| Crystal | Case | Theory | Remark | Result |
|---|---|---|---|---|
| cubic Sc2O3 | Ge atom occupying a Sc lattice site (GeSc), Wyckoff 8a site, 6-fold coordinated by O, mean neighbour distance 2.12 Å | DFT-r2SCAN | - | Bader charge on Ge for defect charge state q = +1 2.51 e; Bader charge on Ge for defect charge state q = -1 1.35 e |
| tausonite (SrTiO3) | Ge atom occupying a Ti lattice site (GeTi) | DFT-r2SCAN | this charge state isn't settled | Bader charge on Ge for defect charge state q = +2 2.58 e |